Within B2GP-PLYP-D3(BJ)//ωB97X-D3(BJ), the gas-phase dissociative ionization e⁻ + TMCTS → C3H13O4Si4 (SMILES C[SiH]1O[SiH]O[SiH](C)O[SiH](C)O1) + CH3⁺ + 2 e⁻ (parent molecule: 2,4,6,8-tetramethylcyclotetrasiloxane) (remark: not checked against measurements) is found to have a thermochemical threshold energy at 0 K of 13.74 eV. Within r²SCAN+rVV10 on rev-vdW-DF2 geometries, an ordered monolayer of the alkyne C6H10 (Ge-H* + R-C≡CH → Ge-CH=CHR*, R = butyl) on 2×1 reconstruction of Ge(100) with one H at each end of every dimer (packing density 3.13 molecules/nm², 1 per supercell) (remark: not checked against measurements) is found to have a reaction energy per molecule (from the uncoated surface and the gas, negative if favourable) of -2.27 eV. Within LAK on r²SCAN geometries, a Ga atom (bonded to 5 O; 2.97 Å from the defect) at interstitial H (charge +1; as a hydroxyl; nearest metals In at 2.5 Å, Zn at 2.5 Å, Zn at 2.5 Å, Ga at 2.7 Å and Ga at 3.0 Å) in amorphous phase of In-Ga-Zn-O with 3:1:2 cation stoichiometry (remark: such values missed their lab check; a learned potential made the glass; the sign means little, as η is near 1) is found to have a quadrupole coupling C_Q of ⁷¹Ga of 9.2 MHz. HCl/MgO(100) (2.8 molecules nm⁻² adsorbed on the clean surface) (surface area of 1.41 nm² per cell) was studied in r²SCAN+rVV10 (remark: a rebuilt layer, which a real surface needn't reach; from a provisional projection), where its mean Cl-Mg ICOHP (added Cl bonded to 2 Mg) equals -1.40 eV and its mean Cl-Mg bond order ICOBI (added Cl bonded to 2 Mg) equals 0.18.